When Ga4Se3S [P63mc] (+2.4% biaxial strain in the (0001) plane) is calculated with rVV10, the calculated bandgap is 0.18 eV.
When RbNa2P [R-3m] is calculated with CAM-B3LYP, the calculated bandgap is 3.11 eV.
When orthorhombic AlZr₂ [Amm2] is calculated with HSE06, the calculated bandgap is 0.00 eV. Experiment gives AlZr2 (phase not stated) a band gap of 0 eV (metallic, no gap).
We ran HSE06 on hexagonal Sn₂Ti₃Zr₃P [P6̄2m] (lattice parameters set to Zr₃Ti₃Ge₂P values) and found that its calculated bandgap is 0.00 eV.